Computed values

| Crystal | Space group | System | Theory | Remark | Result | observed |
|---|---|---|---|---|---|---|
| Pt3Ni2Ru | Amm2, orthorhombic | - | SevenNet-0 (machine-learned potential) | - | formation energy per atom 0.0 eV/atom | - |
| InPt2La2(100) surface | P4/mbm, tetragonal | t_film = 3.9 Å | MS0 | doubtful: it includes the strain energy of another functional's geometry | E_surf 1.1 J/m^2 | - |
| lead(II) titanate (PbTiO3) | C2/m, monoclinic | (010) slab, t_film = 5.7 Å | DFT (LDA) | - | IP 5.6 eV | PbTiO3 (P4mm): ionisation energy 6.9 eV (valence band maximum relative to vacuum) |
| B8P2As2Bi3Sb | Pm, monoclinic | - | PET-OMAD-S (machine-learned potential) | - | mean atomic volume 16 Å³/atom | - |
| ZnCu2IrSc4 | R-3m, rhombohedral | - | rev-vdW-DF2 | doubtful: it includes the strain energy of another functional's geometry | formation energy per atom -0.6 eV/atom | - |
| Ni4Fe5 | I4/mmm, tetragonal | Fe-site Ru (next to 4 Fe and 8 Ni), 1-in-15 replacement | DFT (r2SCAN) | - | cell length a 7.522 angstrom; unit-cell edge length c 3.645 angstrom; doped-site bond distance d_avg, averaged over the 12 nearest neighbours 2.537 angstrom; volume change per atom 1.240 % | - |
| BaPt2As2 | I4/mmm | neutral As vacancy (4-fold site), 30-atom cell | hybrid DFT (HSE06) | - | density of electronic states g(E) within roughly 0.4 eV on either side of the Fermi level 0.285 states/eV per atom | - |
| Sc5MgSe6(010) surface | C2/m, monoclinic | t_film = 11.5 Å | DFT (r2SCAN) | - | ⟨dNN⟩ 2.644 angstrom; slab thickness d between the centres of the outermost atoms 9.937 angstrom; closest atom–atom distance 2.591 angstrom | - |
| lacunar spinel GaMo4S8 | F-43m, cubic | S-site Se (3-fold site), dopant: Se, 12.5% | DFT-PBEsol | doubtful: the cells may differ in a second way, such as a distortion that only some of them made, so their differences needn't come from the stated change | density of electronic states g(E) within roughly 0.4 eV on either side of the Fermi level 0.515 states/eV per atom | - |
| ZnTe | P6422 | C substituting for Zn, 1 in 12 | DFT (LDA) | doubtful: it includes the strain energy of another functional's geometry | substitution energy 5.3 eV | - |
| AlCr | P4/nmm, tetragonal | neutral Cr vacancy defect, supercell size: 32 atoms | DFT-PBEsol | - | density of electronic states g(E) within roughly 0.4 eV on either side of the Fermi level 0.593 states/eV per atom; spin polarization around the Fermi energy 1.04 %; net magnetic moment of the simulation cell (spin only) 0.659 Bohr magnetons; largest single-site spin moment (m_max) 0.304 Bohr magnetons | - |
| Sn2Ge4SeTe5 | Pm, monoclinic | neutral Sn interstitial, 48-atom supercell, referenced to the pure elements | WC | doubtful: it includes the strain energy of another functional's geometry | formation enthalpy 0.4 eV | - |
| Al3Ti2Hf4C3 | C2/c, monoclinic | neutral Al vacancy defect (site 2 of 2), supercell size: 24 atoms | vdW-DF3-opt1 | - | density of electronic states g(E) within roughly 0.4 eV on either side of the Fermi level 0.491 states/eV per atom | - |
| AuLaGe | P-6m2, hexagonal | Ge-site In, 1-in-12 replacement | hybrid DFT (HSE06) | - | substitution energy 0.6 eV | - |
| Al3InZn2O8 | P1, triclinic | Al-site Ti (site 3 of 3), 1-in-6 replacement | DFT-PBEsol | - | substitution energy 1.3 eV | - |
| RuPt2Ni2Al5 | P4mm | - | PET-OMat-S (machine-learned potential) | - | formation energy per atom -0.8 eV/atom | - |
| InNb4C2P | P-6m2, hexagonal | - | TM | - | density of electronic states g(E) within roughly 0.2 eV on either side of the Fermi level 0.436 states/eV per atom | - |
| MoW8Nb2(001) surface | C2/m, monoclinic | t_film = 13.7 Å | r2SCAN+SOC | - | work function φ 3.9 eV | - |
| NiSrF4 | - | (010) slab, approximately 7 Å thick, indexed in the ordered unit cell, with Br on the outermost F sites | HSE12s | - | calculated band gap Eg 5.3 eV | - |
| Bi2Ga2Pt4Zr3Hf | C2, monoclinic | - | hybrid DFT (HSE06) | - | density ρ 11.74 g/cm³; ⟨dNN⟩ 2.677 angstrom; cell length a 8.952 angstrom; cell parameter along the b axis 12.62 angstrom; unit-cell edge length c 6.328 angstrom; cell angle beta (conventional cell) 134.9 ° | - |
| Al2Mg2Se3Te2 | P-3m1, trigonal | two-dimensional crystal, number of layers: 1 | r2SCAN+D3(BJ) | - | hole effective mass mh* harmonically averaged over directions 0.560 m_e | - |
| Mn3P(100) surface | I-4, tetragonal | t_film = 8.8 Å | DFT (r2SCAN) | - | total magnetic moment per atom 2.6 μB/atom | - |
| AlFe3V2 | - | (101) slab, ~11 Å thick ({310} of the parent cubic lattice), outermost Fe replaced by Cu | DFT-PBEsol | - | density of electronic states g(E) within roughly 0.2 eV on either side of the Fermi level 0.756 states/eV per atom; spin polarization around the Fermi energy 33.46 %; largest single-site spin moment (m_max) 0.985 Bohr magnetons | - |
| NiSrGe2(001) surface | Cmcm, orthorhombic | t_film = 8.3 Å | DFT (r2SCAN) | - | ⟨dNN⟩ 2.594 angstrom; slab thickness d between the centres of the outermost atoms 6.576 angstrom; closest atom–atom distance 2.323 angstrom | - |